Computed values

InAu5Pd6 (Immm) by PET-OMat-S (machine-learned potential) -> Hill-averaged shear modulus G_H 32.93 GPa, isotropic Young's modulus in the Voigt–Reuss–Hill (VRH) scheme 91.70 GPa, Hill-averaged Poisson ratio 0.392, speed of sound (longitudinal, polycrystalline) 3.599 km s⁻¹, transverse acoustic velocity v_T in polycrystalline form 1.515 km s⁻¹, elastic-constant Debye temperature T_D 199.3 K
ordered MgGe0.5Sn0.25Si0.25N2 (C2) by MACE-MPA-0 (machine-learned potential) -> Hill-averaged shear modulus G_H 68.52 GPa, isotropic Young's modulus in the Voigt–Reuss–Hill (VRH) scheme 176.4 GPa, ω_max(Γ) of the simulation cell 715.8 cm^-1, Mg2GeSiN4–Mg2GeSnN4 mixing energy (I-4 endmembers as reference) 26.40 meV/atom, Hill-averaged Poisson ratio 0.287, speed of sound (longitudinal, polycrystalline) 7.397 km s⁻¹
SrMn2F6 (P-31m) by PBEsol -> Hill-averaged shear modulus G_H 21.89 GPa, isotropic Young's modulus in the Voigt–Reuss–Hill (VRH) scheme 59.12 GPa, stiffness matrix element C11 100.5 GPa, stiffness matrix element C12 60.08 GPa, stiffness matrix element C13 54.57 GPa, stiffness matrix element C33 69.80 GPa
V2CdCaO7 (C2) by MACE-MPA-0 (machine-learned potential) -> Hill-averaged shear modulus G_H 28.41 GPa, isotropic Young's modulus in the Voigt–Reuss–Hill (VRH) scheme 76.09 GPa, ω_max(Γ) of the simulation cell 897.5 cm^-1, Ca2V2O7–Cd2V2O7 mixing energy (C2/m endmembers as reference) -0.402 meV/atom, Hill-averaged Poisson ratio 0.339, speed of sound (longitudinal, polycrystalline) 5.667 km s⁻¹
Nb12Ti2Ta (I4/m) by SevenNet-0 (machine-learned potential) -> Hill-averaged shear modulus G_H 8.05 GPa, isotropic Young's modulus in the Voigt–Reuss–Hill (VRH) scheme 23.75 GPa, stiffness matrix element C11 183.2 GPa, stiffness matrix element C12 163.2 GPa, stiffness matrix element C13 149.1 GPa, stiffness matrix element C33 198.5 GPa
Bi2La4AsN2 (C2/m) by PBEsol -> Hill-averaged shear modulus G_H 19.64 GPa, isotropic Young's modulus in the Voigt–Reuss–Hill (VRH) scheme 50.16 GPa, Hill-averaged Poisson ratio 0.277, speed of sound (longitudinal, polycrystalline) 3.098 km s⁻¹, transverse acoustic velocity v_T in polycrystalline form 1.721 km s⁻¹, elastic-constant Debye temperature T_D 183.8 K
Ni3CoFe (Cmcm) by MEAM (force field) -> Hill-averaged shear modulus G_H 88.46 GPa, isotropic Young's modulus in the Voigt–Reuss–Hill (VRH) scheme 230.1 GPa, Hill-averaged Poisson ratio 0.300, speed of sound (longitudinal, polycrystalline) 5.997 km s⁻¹, transverse acoustic velocity v_T in polycrystalline form 3.204 km s⁻¹, elastic-constant Debye temperature T_D 476.1 K
Ti2HfZr3Ge2P (Amm2) by PET-OMAD-S (machine-learned potential) -> Hill-averaged shear modulus G_H 74.86 GPa, isotropic Young's modulus in the Voigt–Reuss–Hill (VRH) scheme 188.3 GPa, ω_max(Γ) of the simulation cell 410.4 cm^-1, Zr3Ti3Ge2P–Zr3Hf3Ge2P mixing energy (P-62m endmembers as reference) 7.223 meV/atom, Hill-averaged Poisson ratio 0.258, speed of sound (longitudinal, polycrystalline) 5.509 km s⁻¹
NiAgCu2 (R3m) by MACE-MPA-0 (machine-learned potential) -> Hill-averaged shear modulus G_H 42.52 GPa, isotropic Young's modulus in the Voigt–Reuss–Hill (VRH) scheme 114.6 GPa, stiffness matrix element C11 208.2 GPa, stiffness matrix element C12 103.5 GPa, stiffness matrix element C13 75.49 GPa, stiffness matrix element C33 203.0 GPa
ordered Cd0.2Hg0.8Te (I-4) by PET-MAD-S 1.6 (machine-learned potential) -> Hill-averaged shear modulus G_H 9.16 GPa, isotropic Young's modulus in the Voigt–Reuss–Hill (VRH) scheme 25.45 GPa, stiffness matrix element C11 48.23 GPa, stiffness matrix element C12 31.10 GPa, stiffness matrix element C13 35.46 GPa, stiffness matrix element C33 42.99 GPa [measured: Cd0.2Hg0.8Te (alloy, F-43m): Young's modulus = 48.1 GPa (single crystal, (111) face, Bridgman-grown)]
PtNi3Ta8 (P422) by PET-OMat-S (machine-learned potential) -> Hill-averaged shear modulus G_H 80.72 GPa, isotropic Young's modulus in the Voigt–Reuss–Hill (VRH) scheme 215.0 GPa, ω_max(Γ) of the simulation cell 335.0 cm^-1, Ta2Ni–Ta2Pt mixing energy (I4/mcm endmembers as reference) -1.941 meV/atom, Hill-averaged Poisson ratio 0.332, speed of sound (longitudinal, polycrystalline) 4.539 km s⁻¹
MnSc2Ge2 (P4/mbm) by PET-OMat-S (machine-learned potential) (remark: not the ground state) -> Hill-averaged shear modulus G_H 64.83 GPa, isotropic Young's modulus in the Voigt–Reuss–Hill (VRH) scheme 154.5 GPa, stiffness matrix element C11 150.7 GPa, stiffness matrix element C12 30.88 GPa, stiffness matrix element C13 60.61 GPa, stiffness matrix element C33 149.3 GPa
ordered Cd0.6Hg0.4Te (Imm2) by PET-OMat-S (machine-learned potential) -> Hill-averaged shear modulus G_H 13.18 GPa, isotropic Young's modulus in the Voigt–Reuss–Hill (VRH) scheme 34.95 GPa, Hill-averaged Poisson ratio 0.325, speed of sound (longitudinal, polycrystalline) 2.857 km s⁻¹, transverse acoustic velocity v_T in polycrystalline form 1.454 km s⁻¹, elastic-constant Debye temperature T_D 146.0 K
BiSr3Ba3Sb2Cl3 (Cm) by PET-MAD-S 1.6 (machine-learned potential) -> Hill-averaged shear modulus G_H 10.87 GPa, isotropic Young's modulus in the Voigt–Reuss–Hill (VRH) scheme 28.05 GPa, ω_max(Γ) of the simulation cell 140.8 cm^-1, BaSrSbCl–BaSrBiCl mixing energy (R3m endmembers as reference) 1.459 meV/atom, Hill-averaged Poisson ratio 0.290, speed of sound (longitudinal, polycrystalline) 2.864 km s⁻¹
Ga2Mg5Ca (Immm) by SevenNet-0 (machine-learned potential) (remark: doubtful: it relaxed to a cell whose proportions differ from the given one's by over 8%) -> Hill-averaged shear modulus G_H 13.67 GPa, isotropic Young's modulus in the Voigt–Reuss–Hill (VRH) scheme 36.32 GPa, Hill-averaged Poisson ratio 0.329, speed of sound (longitudinal, polycrystalline) 4.471 km s⁻¹, transverse acoustic velocity v_T in polycrystalline form 2.260 km s⁻¹, elastic-constant Debye temperature T_D 263.9 K
Al2SSe2 (Imm2) by PET-OMAD-S+D3(BJ) (machine-learned potential) -> Hill-averaged shear modulus G_H 22.75 GPa, isotropic Young's modulus in the Voigt–Reuss–Hill (VRH) scheme 57.10 GPa, Hill-averaged Poisson ratio 0.255, speed of sound (longitudinal, polycrystalline) 4.363 km s⁻¹, transverse acoustic velocity v_T in polycrystalline form 2.502 km s⁻¹, elastic-constant Debye temperature T_D 294.0 K